Computed values

formula & symmetry & system & method & remark & result \\
\hline
In4NAs3 & Amm2 & - & PBEsol & - & lowest Γ-point phonon frequency excluding acoustic modes (imaginary reported as negative) 34.89 1/cm \\
TmBi2S4Br & P4/mmm & - & MACE-MPA-0 (machine-learned potential) & - & average volume per atom 26.2 Å3/atom \\
K3Lu3Se2S4 & C2/m & - & CAM-B3LYP & - & bulk modulus B 44 GPa \\
CsKCd2SPo2 & Cm & - & r2SCANh & - & calculated Eg (direct) 1.887 eV \\
LuPO4 & P4/nbm & - & PBEsol & - & static k value 11.8 \\
2H delafossite YCuO2 & - & - & PBEsol & - & κl,avg (300 K) 16.68 W/mK; κph(300 K) perpendicular to the c axis 15.34 W/mK; c-axis phonon thermal conductivity κph at room temperature 19.36 W/mK; isotropic average of the lattice thermal conductivity tensor at room temperature in the absence of isotopic disorder 16.92 W/mK \\
Ta2CoNi3 & R-3m & - & SevenNet-l3i5 (machine-learned potential) & - & Hill-averaged shear modulus GH 82.38 GPa; aggregate Young's modulus Y (VRH) 221.6 GPa; largest normal-mode wavenumber at the simulation cell's Brillouin-zone center 392.1 1/cm; ν (Hill average) 0.345; isotropic aggregate VP 5.194 km s⁻¹; transverse wave speed cT in a polycrystalline solid 2.528 km s⁻¹ \\
LiTaNb2O8 & Cm & - & SevenNet-0 (machine-learned potential) & - & bulk modulus B 101 GPa \\
TiRuZnSn & I-4m2 & - & PET-OMAD-S (machine-learned potential) & - & stiffness matrix element C44 33.60 GPa; ν (Hill average) 0.410; isotropic aggregate VP 4.656 km s⁻¹; transverse wave speed cT in a polycrystalline solid 1.819 km s⁻¹; θD from the mean sound velocity 245.8 K \\
TiNbCuAl3 & R3m & - & LDA & - & formation energy from the elements -0.41 eV per atom \\
B2 CoAl & Pm-3m & +1% biaxial strain in the (111) plane & PBEsol & - & average volume per atom 11.4 Å3/atom \\
B2BrI5 & Pm & - & r2SCAN+D3(BJ) & doubtful & hole effective mass (harmonic mean over directions) 1.636 mₑ \\
NiFe & Cmmm & - & PBEsol+DMFT & - & maximum dynamically screened moment of a d shell in the paramagnetic state 1.998 μ_B; largest instantaneous d-electron local moment 2.462 μ_B \\
AlTe & R-3m & relaxed from C2/m & HSE06+D3(BJ) & - & calculated Eg (direct) 2.254 eV \\
MgAs2 & I4122 & - & HSE06 & - & formation energy from the elements -0.42 eV per atom \\
Sr3La4O9 & R3 & - & MACE-MPA-0 (machine-learned potential) & - & formation energy from the elements -3.24 eV per atom \\